Calculated properties

Formula; Symmetry; Case; Method; Remark; EA [eV]
silver indium sulfide (100) surface; Pmn21, #31; 6.2 Å film; DFT (PBEsol); -; 4.47
Pb4SnSe2Te3 (010) surface; Imm2, #44; 12.6 Å film; HISS; doubtful: the k-points may have missed a band edge, or a crossing of bands; 3.27
strontium sulfide; -; thin film exposing the (001) face, about 15 Å thick, with Cd for the outermost Sr; BLYP; -; 5.38
Pb2CdS3 (100) surface; Imm2, #44; 10.6 Å film; HISS; -; 4.04
Mo2SSe2Te; Cm, #8; nanosheet, 3 layers; rVV10; doubtful; 3.83
ReO3-type calcium hexafluorozirconate (001) surface; -; 8.5 Å film; HSE06 hybrid DFT; -; 2.21
ordered InCl0.6I0.4 (100) surface; C2/m, #12; 19.0 Å film; HSE06 hybrid DFT; -; 3.21
Pb3Sn2SeTe4 (110) surface; I4/mmm, #139; 9.5 Å film; r2SCAN+rVV10; -; 3.76
LaSeO3F; P21/m; (001) surface, 13.4 Å film; HISS; -; 0.80
AgOF (010) surface; C2/m, #12; 9.6 Å film; DFT (PBEsol); -; 5.41
CoTeMoO6; -; nanosheet; HSE06 hybrid DFT; -; 4.49
Cs2VF4 (100) surface; I4/mmm, #139; 6.3 Å film; r2SCAN+D3(BJ)-ATM; not the ground state; 0.70
MoO2Cl2; Pmc21; sheet, 2 layers; LAK; -; 5.93
ordered Hf0.25Zr0.75S2; P2/m, #10; nanosheet, 1 layer; rev-vdW-DF2; -; 5.41
Hf2S3Te; C2/m; sheet, 2 layers; rev-vdW-DF2; -; 5.04
Rb2PdF3Cl (110) surface; Amm2, #38; 3.5 Å film; DFT (PBEsol); -; 2.93
Li2SrAsH (100) surface; Cmcm, #63; 6.3 Å film; SG4; -; 2.37
BaGeAs2 (110) surface; I-42d, #122; 10.5 Å film; DFT (PBEsol); -; 3.30
RbBaBr3 (100) surface; Pmmn, #59; 9.8 Å film; r2SCAN+rVV10; -; 1.81
LiCNS; Pnma; (010) surface, 5.4 Å film; PBEsol+D3(BJ); doubtful: the cells may differ in a second way, such as a distortion that only some of them made, so their differences needn't come from the stated change; 2.44
TlCuHfS3 (110) surface; Cmcm, #63; 10.6 Å film; HSE06 hybrid DFT; -; 3.39
MgMn2O8; P-3m1, #164; nanosheet, 2 layers; mTASK; -; 6.49
YGaN2 (11-20) surface; P3m1, #156; 7.0 Å film; HSE06 hybrid DFT; -; 1.82
InGa2AlO6; C2/c; (001) surface, 5.2 Å film; HISS; -; 4.41
Pb2Sn4S3Se3 (110) surface; P2/m, #10; 10.8 Å film; r2SCAN+rVV10; -; 4.23
BeCd3Te4; I-42m; (100) surface, 12.5 Å film; r2SCAN meta-GGA; -; 4.57
Sr2Zn3As2O2 (100) surface; I4/mmm, #139; 4.1 Å film; r2SCAN meta-GGA; -; 2.46
powellite (calcium molybdate); -; (001) surface plane, 5.7 Å film; DFT-LDA; -; 4.12
strontium molybdate (100) surface; Cmcm, #63; 11.4 Å film; HSE06 hybrid DFT; -; 2.88
CsRbAuP (010) surface; Ama2, #40; 19.0 Å film; DFT (PBEsol); -; 1.98
BaMg2Bi2 (101) surface; I4/mmm, #139; 17.6 Å film; DFT (PBEsol); -; 3.91
Ti2VSn2S10; C2/m, #12; nanosheet, 1 layer; r2SCAN+D3(BJ); -; 6.19